compound; system; method; remark; result
hydrogenated amorphous silicon carbon nitride (SiCN:H) with 39 at.% H (model composition Si36N22C28H54); reaction Si-C + HBr → Si-Br + H-C of one molecule with one Si-C bond, at one 1.87 Å bond picked for a low product, with the attacked Si bonded to 1 H, 1 N and 2 C, and the leaving C to 4 Si at angles of 104°, 108° and 129° to the bond, in the product; r2SCAN+rVV10; the glass is a bond-switching model; "net atomic charge on the attacked Si (Bader) 2.79 e; partial charge (Bader) on the leaving C -2.13 e; Bader charge q of the Br from the incoming molecule -0.70 e; Bader charge q(H) of the transferred atom 0.00 e"
Si27C18O45H54 supercell representing low-k OSG (SiCOH) with 2 terminal methyls per 3 Si; reaction Si-O + H2 → Si-H + H-O of one molecule with one Si-O bond, at one 1.64 Å bond picked as typical, with the attacked Si bonded to 3 O and 1 C, and the leaving O to 2 Si at an angle of 134° to the bond, with the molecule beside it, before it reacts; r2SCAN+rVV10; the glass is a bond-switching model; "net atomic charge on the attacked Si (Bader) 3.15 e; partial charge (Bader) on the leaving O -1.64 e; partial charge (Bader) on the attacking H of the molecule 0.00 e; Bader charge q(H) of the transferred atom 0.00 e"